Simulation summary

According to r2SCAN meta-GGA, monoclinic NaMg(SO4)F in C2/c has a magnetic moment of 0.0 μB per atom.
At the r2SCAN meta-GGA level, the (131) face of orthorhombic Pt2PdSi in Cmcm shows a surface energy of 1.6 J/m².
At the RPBE level, the (010) face of orthorhombic ordered CdTe0.75Se0.25 in Pmm2 (remark: relaxed again to a volume 10% larger than its try's) shows an adsorption energy of C by RPBE of 5.66 eV.
At the RPBE level, the (100) face of orthorhombic ZrAu3 in Pmmn (slab: large) shows an adsorption energy of O by RPBE of -0.69 eV.
At the r2SCAN+rVV10 level, hexagonal La3Ni3Bi in P6_3/m shows a density of 7.84 g/cm³, an energy above competing phases of 19 meV/atom, a cohesive energy of 4.83 eV/atom and a states at Fermi level of 0.47 per eV per atom.
According to r2SCAN meta-GGA, orthorhombic Mg2CdZn2S5 in Cmc2_1 has a shear modulus of 24 GPa and a Young's modulus of 65 GPa.
At the r2SCAN meta-GGA level, the (110) surface of SrAu5Zn in I-4m2 shows an adsorption energy of COOH by r2SCAN of -1.29 eV, an adsorption energy of HCOO by r2SCAN of -2.40 eV and an adsorption energy of COOH less that of HCOO by r2SCAN of 1.111 eV.
According to r2SCAN meta-GGA, the (102) face of tetragonal ZrTaRu2 in P4/mmm has a work function of 4.4 eV.
At the HSE06+D3 level, monoclinic In4Sb2S9 in P2_1/m shows a formation energy of -0.6 eV per atom.
At the r2SCAN meta-GGA level, Zn15Ge16BiP32 in I-4 shows a volume of 20 Å³ per atom.
According to r2SCAN meta-GGA, rhombohedral MgZrN2 in R-3m has a density of 5.20 g/cm³, an energy above competing phases of 11 meV/atom and a cohesive energy of 5.84 eV/atom.
At the r2SCAN meta-GGA level, the (111) face of cubic NiCu3 in Pm-3m (spin-paired calculation) shows a work function of 4.9 eV.
At the r2SCAN+rVV10 level, monoclinic Sc8As4Se3 in C2/m shows a bulk modulus of 84 GPa.
According to r2SCAN meta-GGA, the (100) surface of orthorhombic LaScO3 in Pnma has a surface energy of 1.2 J/m².
According to r2SCAN meta-GGA, the (100) face of cubic strontium titanium trioxide has a surface energy of 1.2 J/m².
According to r2SCAN+rVV10, the (20-1) face of monoclinic In2Se5 in C2 has an ionization energy of 5.5 eV.